Computed values

r²SCAN run on BaSr2ZnO4 (space group Cmcm) finished: E(VB) − E(VB−1) = 0.00 eV
r²SCAN run on Fe4Ni5 (space group Immm, orthorhombic) finished: average QTAIM atomic volume of Fe = 10.8 Å^3, average QTAIM atomic volume of Ni = 11.6 Å^3
r²SCAN run on Sc2ZrAl2 (space group Cmcm, orthorhombic) finished: magnetization M = 0.00 μB/atom
r2SCAN+rVV10 run on Rb2Ag2SnTe4 (space group Fmm2, orthorhombic) finished: mean atomic volume = 33.2 Å³/atom
r²SCAN run on SrN2 (space group P4_2/mnm, tetragonal) finished: m* of holes parallel to the (001) plane = 1.6 m_0, c-axis hole mass m_h,c = 3.8 m_0
r²SCAN run on NaCuMnSe2 (space group P3m1, trigonal) finished: distance to the convex hull = 12 meV atom⁻¹, cohesive energy per atom = 3.50 eV per atom, ρ_calc = 4.79 g/cc
r2SCAN+rVV10 run on La8IrSe4S3 (space group R-3m, rhombohedral) finished: Drude plasma energy ħΩ_p = 1.76 eV, rms electron group velocity at E_F = 2.41 ×10⁵ m/s, resistivity–mean free path product (ρλ) = 42.8 ×10⁻¹⁶ Ω m²
r²SCAN run on CaPtGa2 (space group Cmcm, orthorhombic) finished: average Bader charge of Ca = 1.39 e, average Bader charge of Pt = -1.57 e, average Bader charge of Ga = 0.09 e
r²SCAN run on Sr2Cu2Zn3 (space group C2/m) finished: reflectivity at 450 nm = 52 %, reflectivity at 550 nm = 56 %, reflectivity at 633 nm = 63 %, reflectivity at 650 nm = 65 %
r2SCAN+U run on Cu6CoF12 (space group P-1, triclinic) finished: single-crystal elastic constant C11 = 100 GPa, single-crystal elastic constant C12 = 58.0 GPa, single-crystal elastic constant C13 = 66.6 GPa, single-crystal elastic constant C22 = 96.1 GPa, single-crystal elastic constant C23 = 66.4 GPa, single-crystal elastic constant C33 = 155 GPa
r²SCAN run on HfRhAu2 (space group P4/nmm) finished: total DOS at the Fermi energy calculated with SOC = 0.46 per eV per atom
r²SCAN run on Eu(TeO3)Br (space group Pnma) finished: magnitude of m_s(Eu) with SOC = 5.91 Bohr magnetons, net spin moment μ_S from a spin-orbit calculation = 5.98 μB per formula unit
HSE06 run on Sn(AsO4)F (space group Pnma, orthorhombic) finished: computed minimum direct band gap = 4.16 eV, computed E_gap with SO coupling = 4.16 eV, computed smallest direct gap including spin–orbit coupling (SOC) = 4.16 eV
r²SCAN run on Sr2AuZn3 (space group Fmmm, orthorhombic) finished: elastic shear modulus = 16.0 GPa, Young's modulus = 42.9 GPa, negative ratio of transverse to axial strain = 0.34, ρ_calc = 6.28 g/cc, incompressibility K = 41.6 GPa, universal anisotropy index A^U = 0.28
r2SCAN+rVV10 run on C4H14Ga2N2Se5 (space group C2/c, monoclinic) finished: number of 4p electrons per gallium atom in filled states = 1.4, VBM-referenced center of mass of the occupied Ga 4p partial DOS = -3.64 eV, number of 2p electrons per carbon atom in filled states = 2.9, VBM-referenced center of mass of the occupied C 2p partial DOS = -5.88 eV, number of 4p electrons per selenium atom in filled states = 4.5, VBM-referenced center of mass of the occupied Se 4p partial DOS = -1.84 eV
r²SCAN run on CaRh2Sb2 (space group P4/nmm, tetragonal) finished: magnetization M = 0.00 μB/atom